Simulation summary

compound, system, method, remark, smallest bond length d(N–Si) [Å], longest N–Si bond [Å], d(N–Hf_ads) [Å]
adsorbate-free β-Si3N4(10-10), "surface N atom (bonded to 3 Si, and to Hf of the adsorbate; level with the adsorbate-free surface's top heavy atom; one of 2 alike) beside intact adsorbed HfCl4, coverage 0.76 per nm²", r2SCAN+rVV10, "partly dissociated, with a bond stretched by over 18%; at best metastable, as a reacted form is lower", 1.75, 1.84, 2.33